Calculated properties

r2SCAN predicts that BaPt2CuZn4 [R-3m] has an absorption cross section per unit volume of a small sphere in water from 400 to 700 nm of 28 μm²/μm³ and an absorption cross section per unit volume of a small sphere in water from 700 to 1350 nm of 3.2 μm²/μm³. r2SCAN predicts that Sc3Rh2Ge4 [C2/m] has an absorption cross section per unit volume of a small sphere in water from 400 to 700 nm of 15 μm²/μm³ and an absorption cross section per unit volume of a small sphere in water from 700 to 1350 nm of 5.4 μm²/μm³. r2SCAN predicts that NiIr2Pt [I-4m2] has an absorption cross section per unit volume of a small sphere in water from 400 to 700 nm of 7.7 μm²/μm³ and an absorption cross section per unit volume of a small sphere in water from 700 to 1350 nm of 1.9 μm²/μm³. r2SCAN gives PdAg4Au3 [C2/m] an absorption cross section per unit volume of a small sphere in water from 400 to 700 nm of 31 μm²/μm³ and an absorption cross section per unit volume of a small sphere in water from 700 to 1350 nm of 3.0 μm²/μm³.